A neutral bismuth-on-barium antisite (Bi_Ba) in tetragonal Ba₂Mg₄Sn₃Bi intermetallic in P4̄m2 (30-atom cell) was studied in r2SCAN+SOC (remark: doubtful), where its DOS near EF (about ±0.4 eV) equals 0.240 states/eV per atom.

Cadmium incorporated on the gold sublattice (Cd_Au) in trigonal Pt₃Au₂ intermetallic in P3̄m1 (1 in 14) was studied in GGA-PBEsol, where its DOS near EF (about ±0.4 eV) equals 0.919 states/eV per atom.

a (110)-oriented L21 AlNi₂Ta surface (12.6 Å film) was studied in MGGAC, where its DOS near EF (about ±0.2 eV) equals 0.597 states/eV per atom.

The (010) surface of FeCo5Al6 in Cmmm (18.0 Å film) was studied in HISS, where its work function φ equals 4.62 eV.

The (10-10) surface of Mg2PdGa3 in P63/mmc (13.6 Å film) was studied in GAM (remark: doubtful: it includes the strain energy of another functional's geometry), where its surface energy σ equals 0.63 J/m2.

Within optB88-vdW, the neutral barium vacancy (V_Ba) in monoclinic BaO₆Br₂ in C2/c (36-atom cell) is found to have a net spin magnetisation per cell of 2 μB and a largest on-site spin moment of 0.117 μB.

Within r2SCAN+SOC, a (101)-oriented surface of tetragonal TaV₄Mo₅ intermetallic in P4/mmm (9.0 Å film) is found to have a work function φ of 3.95 eV.

Within r²SCAN, a (110)-oriented surface of cubic Zr₂TiAl intermetallic in Fm3̄m (9.5 Å film) is found to have a DOS near EF (about ±0.2 eV) of 0.603 states/eV per atom, a spin polarization near the Fermi level of -5.02 % and a largest on-site spin moment of 1.567 μB.

A neutral calcium self-interstitial (Caᵢ) in rhombohedral ZnCaAsH in R3̄m (56-atom cell) was studied in TM (remark: doubtful), where its net spin magnetisation per cell equals 0.015 μB.

monoclinic AgBa₂B₂S₆ in C2/m was studied in WC, where its DOS near EF (about ±0.4 eV) equals 0.149 states/eV per atom.

Platinum incorporated on the titanium sublattice (Pt_Ti) in GaTi₂C MAX phase in P6₃/mmc (1 in 16) was studied in r²SCAN, where its a equals 3.059 angstrom, its c-axis length equals 13.33 angstrom, its avg. dopant–NN distance (3 neighbors) equals 2.232 angstrom and its relative change in volume per atom equals -0.834 %.

Within HSE06+D3(BJ), a neutral hafnium self-interstitial (Hfᵢ) in trigonal Zr₂Hf₂SSe₇ in P3m1 (48-atom cell) is found to have a theoretical HOMO-LUMO energy gap ΔEHL of 0.000 eV.

Within PET-MAD-S 1.6 (machine-learned potential), phosphorus incorporated on the sulfur sublattice (P_S) in orthorhombic copper silver sulfide in Cmcm (1 in 8) is found to have a ΔE_sub of 0.88 eV.

Within r²SCAN, a (101̄0)-oriented surface of hexagonal titanium chromium arsenide (TiCrAs) in P6̄2m (11.4 Å film) (remark: doubtful) is found to have a DOS near EF (about ±0.2 eV) of 0.575 states/eV per atom, a spin polarization near the Fermi level of 12.41 % and a largest on-site spin moment of 3.228 μB.

monoclinic Ca₃Pd₄Sn₂ intermetallic in C2/m was studied in SevenNet-l3i5 (machine-learned potential) (remark: without LO-TO splitting), where its maximum zone-center phonon frequency (no LO-TO splitting) equals 195 1/cm.

Within MS-B86bl, a (110)-oriented surface of cubic ZrCuGa intermetallic in F4̄3m (12.5 Å film) is found to have a work function φ of 3.74 eV.